{"compound": "CdGaAsS", "space_group": "R3m", "system": "Br substituting for S, 1 in 13", "method": "DFT (r2SCAN)", "cell parameter a [Å]": 4.071, "lattice constant c [Å]": 20.32, "average distance from the impurity site to the 4 nearest atoms [Å]": 2.807, "relative change in mean atomic volume [%]": 1.683}
{"compound": "indium gallium phosphide In3GaP4", "space_group": "Pmm2, orthorhombic", "system": "neutral missing Ga atom, 32-atom cell", "method": "DFT (PBEsol)", "remark": "doubtful: the moment doesn't fit the electron count, so bands are partly filled on this k-mesh", "net spin magnetisation per cell [μ_B]": 0.831, "largest single-site spin moment (m_max) [μ_B]": 0.075}
{"compound": "Sc3C2Sb", "space_group": "P63/mmc", "system": "neutral C vacancy, 36-atom cell, from the pure elements", "method": "hybrid DFT (HSE06)", "remark": "doubtful: it includes the strain energy of another functional's geometry", "E_f [eV]": -0.55}
{"compound": "Ca4SSb2", "space_group": "I-42d, tetragonal", "system": "neutral missing Ca atom, 28-atom cell", "method": "hybrid DFT (HSE06)", "remark": "doubtful: the moment doesn't fit the electron count, so bands are partly filled on this k-mesh", "calculated largest gap near EF [eV]": 1.292, "calculated HOMO-LUMO gap [eV]": 0.000, "net spin magnetisation per cell [μ_B]": 0.779, "largest single-site spin moment (m_max) [μ_B]": 0.248}